First-principles data

DFT-r2SCAN gives the Cd2 Mg1 Se3 (0 1 0) surface (Imm2) (remark: on (010), next to Cd and Se) an activation barrier E_a for H2(ads) dissociation calculated with the r2SCAN functional of 1.28 eV, a ΔE‡_diss from H2(g) (r²SCAN) of 1.217 eV, a final-state energy for H2 dissociation onto adjacent sites (r2SCAN) of 1.05 eV and a r2SCAN saddle-point energy for H2 dissociation of 1.22 eV.